DFT results

crystal	system	method	remark	⁷¹Ga quadrupole coupling constant (C_Q) [MHz]
a-GaZnO (Ga:Zn = 5:1)	Ga atom (bonded to 4 O at 1.83 to 1.86 Å) (the lower in coupling of 2 such), quenched sample no. 6, free of defects	LAK on r2SCAN geometries	such values missed their lab check; a learned potential made the glass	-12.6
amorphous In-Ga-Zn oxide (In:Ga:Zn = 1:4:1)	Ga atom (bonded to 5 O at 1.87 to 1.95 Å), defect-free, quenched sample 4	LAK on r2SCAN geometries	such values missed their lab check; a learned potential made the glass	23.3